α-cristobalite SiO2(101) with 4.9 single silanols per nm², band of the Si-O stretch of OH bonded to Si (2 modes per cell) at the reacting site before the step Hf-O-H* + InMe3 → Hf-O-InMe2* + CH4 (earlier: HfCl4 binds at O-H and loses Cl as HCl, then H2O replaces the grafted group's Cl with OH, releasing HCl (three times)), 1.6 nm² cell; rev-vdW-DF2 (remark: such values missed their lab check in r2SCAN+rVV10); mean harmonic wavenumber weighted by IR intensity 919 cm-1
(2×1) reconstruction of clean Si(001), band of the Sn-H stretch of SnH3 bonded to Ge (one mode per cell) at the reacting site after the step SnH4(g) → SnH3* + H* (at neighbouring atoms of two dimers in one row (bare Ge and bare Ge)), simulation cell of 2.4 nm²; rev-vdW-DF2 (remark: the product may have lower forms); harmonic wavenumber 1844 cm-1